DFT results

| Crystal | Space group | Functional | Remark | Computed electronic band gap [eV] |
|---|---|---|---|---|
| La2AuIn8 | P4/mmm | r2SCAN | - | 0.00 |
| PdPtCu | I4mm | r2SCAN | - | 0.00 |
| C30H24CoN4O8 | P-1 | HSE06 | - | 3.30 |
| Li2Ca3NpO6 | C2/m | HSE06 | - | 3.74 |
| ordered ScOI0.5Br0.5 | C2/m | HSE06 | - | 3.74 |
| Sr2ScP2 | Ibam | HSE06 | - | 0.00 |
| Ce2HoYN4 | P2/m | HSE06 | 4f levels left out | 0.00 |
| SmF3 | Pnma | HSE06 | 4f levels left out | 10.19 |
| CuNpO2(TeO3)2 | P-1 | HSE06 | - | 2.84 |
| YMnInTe3 | Pnma | HSE06 | - | 1.51 |
| La2BiO5 | C2 | HSE06 | - | 2.01 |
| orthorhombic CsPbBr3 | Pnma | HSE06 | - | 3.71 |